According to HSE06 hybrid DFT, a bismuth atom occupying an aluminum lattice site in rhombohedral LAO (space group R$\bar{3}$c) (spin magnetic moments of 1 and 0 μB in charge states +1 and 0, respectively) (remark: one charge is never the lowest (negative U); such energies were too low in their lab check) has a vertical emission energy if radiative (electron capture at charge +1) of 1.45 eV, a vertical photoionization energy (electron release from charge 0) of 3.86 eV, a vertical emission energy if radiative (hole capture at charge 0) of 1.61 eV and a vertical photoionization energy (hole release from charge +1) of 4.02 eV. According to HSE06 on r²SCAN geometries, an O atom (bonded to 1 In and 3 Zn; 3.92 Å from the defect) at interstitial H (charge -1; as a hydroxyl; nearest metals Zn at 2.3 Å, In at 2.4 Å, Zn at 2.5 Å, Zn at 2.6 Å and In at 3.1 Å) in amorphous In-Zn oxide (In:Zn = 1:2) (remark: such values missed their lab check; a learned potential made the glass; it may ionize in a larger cell; metals trap two of the electrons, and in HSE06 such forms are almost never as stable as charge +1; includes a lasting rearrangement of the glass; the sign means little, as η is near 1) has a quadrupole coupling C_Q of ¹⁷O of -3.24 MHz. At the HSE06 hybrid DFT level, N on O's site in ZrSiO4 (space group I41/amd) (net spin 2 μB at charge +3 and 1 μB at charge +2, in a metastable form at charge +2) (remark: one charge is never the lowest (negative U); the same atoms are lower as another defect; from an extrapolated curve; such barriers missed their lab check, and real ones can be far lower) shows a classical capture barrier from the configuration-coordinate curves (electron capture at charge +3) of 1.28 eV. At the r²SCAN ΔSCF on HSE06 geometries level, an O atom (bonded to 2 Si at 1.61 Å with an angle of 128°; 2.3 Å from the defect's centre; 0.1 Å into the amorphous SiO2 from the interface) at a regular Si-Si bond with added Cl (charge 0; spin moment 1 μB; 1.0 Å into the Si from the interface) in a stack of Si(001)–SiO$_{2}$ interface model 2 (remark: atoms' shifts narrowly missed their lab check; one small model of the interface; the mean of any spin-split line; the named bond stays whole, and another breaks) shows a core-level O 1s binding-energy shift (relative to the mean line inside the amorphous SiO2 without the defect) of -0.66 eV. According to r²SCAN+rVV10, W-site As in free-standing 2H-WS$_{2}$ single layer (remark: a lower bound, as the guest's own compounds aren't counted; not checked against measurements) has a formation energy when neutral (W-rich, with As from solid As) of 5.63 eV and a formation energy when neutral (S-rich, with As from solid As) of 3.08 eV. At the HSE06 on r²SCAN geometries level, nickel interstitial in amorphous Si$_{4}$O$_{5}$N$_{2}$ (q = +1, midgap Fermi level, mean over the most stable site in each supercell) (remark: not checked against measurements; a learned potential made the glass) shows a solution energy (against a free Ni atom) of -2.41 eV. According to r2SCAN meta-GGA, an In atom (bonded to 5 O; to 6 O without the defect; 2.14 Å from the defect) at an O vacancy (charge +2; the missing O was bonded to 4 In; nearest metals In at 2.1 Å, In at 2.1 Å, In at 2.6 Å, In at 3.0 Å and In at 3.5 Å) in amorphous In2O3 (remark: such values missed their lab check, which had only other elements; a learned potential made the glass) has a quadrupole coupling C_Q of ¹¹⁵In of 204 MHz and a field-gradient asymmetry η of 0.70. According to optB86b-vdW on r²SCAN geometries, Ir on Al's site in RhAl (space group Pm-3m) (rich limits set by the pure elements or spontaneous vacancies, ignoring other compounds) (remark: not checked against measurements) has a solution energy (Rh-rich, Ir from bulk Ir) of 1.11 eV and a solution energy (Al-rich, Ir from bulk Ir) of 2.84 eV. At the r2SCAN meta-GGA level, manganese on Al sites in the RuAl(110) / N-terminated TiN(111) coincidence interface (solute on an Al site, 0.7 Å from the interface, 1.64 nm²/solute, 13:21 matched surface cells, rotated 11.3°, TiN strained by 1.7%/-1.2%) (remark: not checked against measurements; an idealized interface, with no sites tried inside the TiN) shows a segregation energy from a substitutional site in bulk RuAl (negative if bound) of -0.15 eV. According to HSE06 hybrid DFT, Os on Al's site in α-Al2O3 (space group R-3c) (charge +2, spin 3/2, about C3 symmetry, nucleus: O with 3 Al at 1.90 to 2.07 Å and 1 Os at 1.91 Å, 1.91 Å from the atom with the most spin, mean of 3 alike) has a net p spin on the atom (in its PAW sphere) of 0.119 electrons. According to RPBE//rev-vdW-DF2, the reaction Al(CH3CH(CH2)CH3)(dmap)* → Al(CH3CH(CH2)CH3)* + dmap* on Al-terminated Ni2Al3(10-11) (dmap: 1-dimethylamino-2-propoxide) (remark: this method puts whole depositions too far uphill) has a reaction energy (each species adsorbed separately) of -0.27 eV. According to B3LYP-D4/C-PCM with 12 explicit outer waters, aqueous [Ru(SO4)2(H2O)4]²⁻ (octahedral, singlet, ligand bound by 2 sulfuryl O; ligand, in any protonation state: sulfate) has a mean bond length from Ru to the ligand's sulfuryl O of 2.128 Å, a mean bond length from Ru to water of 2.152 Å, a number of hydrogen bonds donated to the outer waters of 4 and a number of hydrogen bonds accepted from the outer waters of 11.